DFT results

Zr2Ir3Cd2 (R-3m), -2.4% uniaxial strain along [1-100]
functional: DFT-r2SCAN
lattice constant c: 21.88 Å
density: 12.46 g/cm³
mean distance to the nearest neighbour: 2.716 Å
shortest distance from Ir to its first shell of neighbours: 2.657 Å
longest distance from Ir to its first shell of neighbours: 3.113 Å
mean transverse strain: 0.852 %

Ba2BiTaO6 (R-3), -2% biaxial strain in the (10-10) plane
functional: DFT-r2SCAN
lattice constant c: 14.42 Å
density: 8.177 g/cm³
mean distance to the nearest neighbour: 2.168 Å
shortest distance from O to its first shell of neighbours: 1.984 Å
longest distance from O to its first shell of neighbours: 1.996 Å
strain normal to the (10-10) plane: 1.937 %

tetragonal Ge1 N4 Sc2 Zn1 (I-4), +2.4% (110) biaxial strain
functional: DFT-r2SCAN
lattice constant c: 9.576 Å
density: 4.473 g/cm³
mean distance to the nearest neighbour: 1.967 Å
shortest distance from N to its first shell of neighbours: 1.891 Å
longest distance from N to its first shell of neighbours: 2.135 Å
strain normal to the (110) plane: -2.202 %

tetragonal lithium aluminum iodide (LiAlI₄) (I-4), -0.5% (100) biaxial strain
functional: DFT-HSE06
lattice constant c: 11.34 Å
density: 3.458 g/cm³
mean distance to the nearest neighbour: 2.590 Å
shortest distance from I to its first shell of neighbours: 2.550 Å
longest distance from I to its first shell of neighbours: 2.794 Å
strain normal to the (100) plane: 0.699 %